We ran r²SCAN+rVV10 shifted to the HSE06 gap on C13H10BrClN2PdS (#2) and found that its calculated optical absorption onset relative to E_g is 0.02 eV, its lowest photon energy with direct absorption coefficient α_dir ≥ 10 μm⁻¹ is 2.54 eV, its direct absorption coefficient at 589 nm is 0.00 per μm and its ideal solar cell efficiency η (thickness L = 0.5 μm, direct absorption) is 15.5 %.
When Ba2PoO (P4/nmm) is calculated with r²SCAN shifted to the HSE06 gap + SOC, the calculated optical absorption onset relative to E_g is 0.15 eV, the lowest photon energy with direct absorption coefficient α_dir ≥ 10 μm⁻¹ is 2.89 eV, the direct absorption coefficient at 589 nm is 1.8 per μm and the ideal solar cell efficiency η (thickness L = 0.5 μm, direct absorption) is 21.1 %.
We ran r²SCAN+rVV10 shifted to the HSE06 gap on Ba3Hf2S7 (#65) and found that its calculated optical absorption onset relative to E_g is 0.89 eV, its lowest photon energy with direct absorption coefficient α_dir ≥ 10 μm⁻¹ is 2.62 eV, its direct absorption coefficient at 589 nm is 0.70 per μm and its ideal solar cell efficiency η (thickness L = 0.5 μm, direct absorption) is 15.3 %.
When PtTe2F (C2/m) is calculated with r²SCAN shifted to the HSE06 gap + SOC, the calculated optical absorption onset relative to E_g is 0.11 eV, the lowest photon energy with direct absorption coefficient α_dir ≥ 10 μm⁻¹ is 1.06 eV, the direct absorption coefficient at 589 nm is 43 per μm and the ideal solar cell efficiency η (thickness L = 0.5 μm, direct absorption) is 11.6 %.